Simulation summary

hexagonal TaVGeC (P6̄m2) by r2SCAN → absorption of a small sphere in water (400 to 700 nm) 14 μm²/μm³, absorption of a small sphere in water (700 to 1350 nm) 4.9 μm²/μm³
rhombohedral Ag₂GaAl₄ (R3̄m) by r2SCAN → absorption of a small sphere in water (400 to 700 nm) 6.4 μm²/μm³, absorption of a small sphere in water (700 to 1350 nm) 1.6 μm²/μm³
rhombohedral La₂CuZn₁₆ (R3m) by r2SCAN → absorption of a small sphere in water (400 to 700 nm) 11 μm²/μm³, absorption of a small sphere in water (700 to 1350 nm) 4.0 μm²/μm³
orthorhombic Sr₂Pt₃ (Immm) by r2SCAN → absorption of a small sphere in water (400 to 700 nm) 16 μm²/μm³, absorption of a small sphere in water (700 to 1350 nm) 6.4 μm²/μm³
AuCu3-type UTl₃ by r2SCAN → absorption of a small sphere in water (400 to 700 nm) 18 μm²/μm³, absorption of a small sphere in water (700 to 1350 nm) 3.1 μm²/μm³
La2Cu2Zn (C2/c) by r2SCAN → absorption of a small sphere in water (400 to 700 nm) 23 μm²/μm³, absorption of a small sphere in water (700 to 1350 nm) 3.7 μm²/μm³
orthorhombic La₂PdCu₃ (Pmm2) by r2SCAN → absorption of a small sphere in water (400 to 700 nm) 21 μm²/μm³, absorption of a small sphere in water (700 to 1350 nm) 5.2 μm²/μm³
tetragonal CeRhSi₃ (I4mm) by r2SCAN → absorption of a small sphere in water (400 to 700 nm) 13 μm²/μm³, absorption of a small sphere in water (700 to 1350 nm) 4.1 μm²/μm³